Pd3Ni3GeSi2 (space group P31m), Ga_{Si} defect, sublattice concentration 1/6 by PBEsol => energy of substitution 0.47 eV
Sc2TiSnN (space group P4/mmm), P substituting for N, 1 in 6 by r²SCAN+D3(BJ) => electronic DOS in a window of about ±0.4 eV centered on the Fermi energy 0.799 states/eV per atom
AlB2-type MgB2 (space group P6/mmm), Cu substituting for Mg, 12.5% Cu by SCAN+rVV10 => electronic DOS in a window of about ±0.4 eV centered on the Fermi energy 0.207 states/eV per atom
HfTiSe4 (space group Imma), neutral F_{i} defect, 24-atom supercell by HSE06 (remark: doubtful) => net magnetic moment of the simulation cell (spin only) 0.250 μ_B, maximum site-projected spin moment 0.068 μ_B
Fe4PtPd (space group F-43m), Au_{Fe} defect, 25% Au doping by MS1 => electronic DOS in a window of about ±0.4 eV centered on the Fermi energy 0.535 states/eV per atom, DOS spin polarization near EF -40.62 %, net magnetic moment of the simulation cell (spin only) 9.171 μ_B, maximum site-projected spin moment 2.895 μ_B
Mg3Hf2TaN6 (space group C2/m) by PBEsol => electronic DOS in a window of about ±0.4 eV centered on the Fermi energy 0.162 states/eV per atom
(110) MnAgAl2 surface (space group P4/mmm), slab thickness = 3.9 Å by PBEsol => net magnetization 0.76 μ_B/atom
(101) MgY3Ir2 surface (space group P4/mmm), slab thickness = 9.9 Å by r²SCAN+rVV10 => electronic DOS in a window of about ±0.2 eV centered on the Fermi energy 0.745 states/eV per atom
(10-10) NiCu5 surface (space group P-3m1), slab thickness = 4.3 Å by r2SCAN => vacuum work function 4.60 eV
Zr4CoPd (space group P4/mcc), (101) surface, 4.1 Å film by PBEsol => electronic DOS in a window of about ±0.2 eV centered on the Fermi energy 1.267 states/eV per atom
V2Se3 (space group C2/m), neutral Vac_{V} defect (7-fold site), 30-atom supercell by r2SCAN (remark: doubtful) => electronic DOS in a window of about ±0.4 eV centered on the Fermi energy 0.412 states/eV per atom, DOS spin polarization near EF -3.51 %, net magnetic moment of the simulation cell (spin only) 0.472 μ_B, maximum site-projected spin moment 1.203 μ_B
gallium(II) sulfide (space group C2/m), 2D form, 1 ML by GLLB-SC => directional harmonic mean hole mass ⟨1/mh*⟩⁻¹ 1.045 m_0
(100) RbO2F2 surface (space group C2/m), slab thickness = 10.0 Å by LDA => electronic DOS in a window of about ±0.2 eV centered on the Fermi energy 0.561 states/eV per atom
BeCd4Se5 (space group I-4) by HSE06 => calculated largest energy gap near the Fermi level 1.924 eV, calculated HOMO-LUMO gap 1.924 eV
Sc3Au2Al4 (space group C2/m) by optB86b-vdW (remark: doubtful: it includes the strain energy of another functional's geometry) => enthalpy of formation -0.66 eV atom⁻¹
Fr2NaAsBr6 (space group Fm-3m), (110) surface, 15.6 Å film by r2SCAN => E_vac − E_VBM 6.33 eV
Mn2Rh6B (space group Fm-3m), neutral B_{i} defect, 36-atom supercell by r2SCAN (remark: doubtful) => net magnetic moment of the simulation cell (spin only) 33.83 μ_B
SnGe9 (space group Imm2), neutral O interstitial, 30-atom cell, Ge-rich by SevenNet-0 (machine-learned potential) => E_form -1.60 eV
Ti2Ni9Zn (space group P4/mmm), neutral Ti_{Zn} defect, 48-atom cell, chemical potentials of the pure elements by PBEsol => E_form -1.53 eV
BaLaRu2Ge2 (space group P4mm), Pt substituting for Ru, 1 in 8 by AM05 (remark: doubtful: it includes the strain energy of another functional's geometry) => energy of substitution -0.80 eV
hexagonal perovskite Ba3LaRu2O9, N_{O} defect (6-fold site), sublattice concentration 1/18 by N12 => calculated HOMO-LUMO gap 0.000 eV
(100) Zr3CP surface (space group Cmcm), slab thickness = 5.2 Å by PBEsol => electronic DOS in a window of about ±0.2 eV centered on the Fermi energy 0.797 states/eV per atom
orthorhombic iron tetraboride by optB88-vdW => electronic DOS in a window of about ±0.4 eV centered on the Fermi energy 0.354 states/eV per atom
CaRuRhC2 (space group I-4m2), Pd substituting for Ru, 1 in 5 by MACE-MPA-0 (machine-learned potential) => energy of substitution 0.96 eV